gaseous MoOBr3, 10 Pa in 100 Pa N2 | unimolecular rate theory on CCSD(T)//PBE0-D3(BJ) (remark: the same calculation in ωB97M-V missed its lab check on main-group rates) | log10 of the upper-bound overall first-order rate of one-step unimolecular decomposition in s⁻¹ at 100 °C -20.4 | log10 of the upper-bound overall first-order rate of one-step unimolecular decomposition in s⁻¹ at 200 °C -13.1 | log10 of the upper-bound overall first-order rate of one-step unimolecular decomposition in s⁻¹ at 300 °C -8.6 | log10 of the upper-bound overall first-order rate of one-step unimolecular decomposition in s⁻¹ at 400 °C -5.4 | temperature giving an upper bound of 0.01 s⁻¹ on the total first-order rate constant for one-step unimolecular decomposition 570 °C
amorphous In-Ga mixed oxide with a molar In-to-Ga ratio of 1:5, O atom (bonded to 2 In and 2 Ga; 2.99 Å from the defect) at an O vacancy holding one H (charge -1; as H on metal; the missing O was bonded to 1 In and 3 Ga; nearest metals Ga at 1.5 Å, Ga at 2.1 Å, Ga at 2.1 Å, In at 2.3 Å and In at 3.5 Å) | r2SCAN (remark: not checked against measurements; a learned potential made the glass; metals trap two of the electrons, and in HSE06 such forms are almost never as stable as charge +1; without the cell's charged background, about 0.2 eV higher per unit of positive charge; with the core hole its sign may differ) | initial-state O 1s core-level shift (CLS) from the mean O binding energy in the defect-free film 0.30 eV | defect-induced initial-state shift in the O 1s binding energy of the same atom 0.12 eV
4H-SiC (P63mc), As on C's site, 4H polytype, hexagonal (h) C site, charge +1, no free-carrier scattering, averaged over directions | r²SCAN + T-matrix and Boltzmann transport (remark: this method missed its lab check on dopants that give free carriers; the defect's scattering is probably a little low; rough, as it's largely extrapolated to long waves) | phonon heat conductivity for 1 × 10²¹ defects per cubic centimeter at room temperature 74.4 W/m·K
NH-covered Si-terminated NiSi2(111), in-plane cell area 1.15 nm² | r²SCAN+rVV10//rev-vdW-DF2 (remark: not checked against measurements; the surface itself rearranges; lies above a mixture of thinner and denser layers in rev-vdW-DF2) | average formation energy per adsorbate at a coverage of 5.2 nm⁻², relative to gas-phase NH3 and H2 0.13 eV | average formation energy per adsorbate at a coverage of 7.8 nm⁻², relative to gas-phase NH3 and H2 0.08 eV
gas-phase reaction GeMe3(OiPr) → GeHMe3 + Me2CO | ωB97M(2)//PBE0-D3(BJ) (remark: not checked against measurements) | enthalpy change of the reaction at 298 K 92.1 kJ mol⁻¹
an isolated pair of neutral He and Zn atoms, lowest electronic state found, relative to the separate atoms | scalar-relativistic CCSD(T) (remark: not checked against measurements) | E_int at R = 2 Å 0.671 eV | E_int at R = 2.2 Å 0.401 eV | E_int at R = 2.4 Å 0.234 eV | E_int at R = 2.6 Å 0.133 eV | E_int at R = 2.8 Å 0.073 eV | E_int at R = 3 Å 0.038 eV
B3-type GaN with Gd at 8.33% cation-site occupancy, 0 GPa, Ga44Gd4N48 quasirandom supercell, single configuration | r2SCAN (remark: not checked against measurements) | lattice parameter a 4.567 Å
a-InGaZnO (In:Ga:Zn = 1:1:4), In atom (bonded to 5 O; 2.64 Å from the defect) at interstitial H (charge -1; as a hydroxyl; nearest metals Ga at 2.5 Å, Zn at 2.6 Å, Zn at 2.6 Å, In at 2.6 Å and Zn at 2.7 Å) | LAK on r²SCAN geometries (remark: such values missed their lab check, which had only other elements; a learned potential made the glass; it may ionize in a larger cell; metals trap two of the electrons, and in HSE06 such forms are almost never as stable as charge +1) | ¹¹⁵In nuclear quadrupole coupling constant (C_Q) 172 MHz
clean (0001) face of Al2O3 in the alpha phase, surface Al atom (bonded to 3 O, and to Cl of the adsorbate; 0.4 Å above the adsorbate-free surface's top heavy atom; one of 3 alike) beside intact adsorbed HfCl4, at a coverage of 0.73/nm² | HSE06 ΔSCF on r²SCAN+rVV10 geometries (remark: its lab check passed, but had no case like this; at best metastable, as a reacted form is lower) | binding energy offset of the aluminum 2p3/2 photoemission peak from the substrate's own peak 0.48 eV
MgO, point defect Al_Mg, charge state +1, free-carrier scattering neglected, defect concentration 1 × 10²⁰ cm⁻³ | PBEsol (partly with r²SCAN force constants) + T-matrix and Boltzmann transport (remark: the same calculation in r2SCAN missed its lab check on dopants that give free carriers; the defect's scattering is probably a little low) | decrease in the lattice contribution to the thermal conductivity at room temperature 8.4 % | excess thermal resistivity at room temperature 1.7 m K/kW
the reaction cyclo[CH2CH2CH2CHCHCH]* → chd* + H* on Rh(211), chd: 1,3-cyclohexadiene | optB88-vdW//rev-vdW-DF2 (remark: not checked against measurements) | Δ_rE for separately adsorbed species -0.28 eV
anatase TiO2:Hf (3 Hf_Ti per 8 f.u.), stress-free P2 structure, one SQS configuration, indexed on the ideal anatase cell with a ≤ b, 0 K single-domain value at constant strain | LDA (remark: the same calculation in r2SCAN+rVV10 missed its lab check) | ⟨ε_s⟩ 55.1 | zero-frequency relative permittivity along a 72.3 | static permittivity ε_b 72.3 | static k value in the c direction 20.8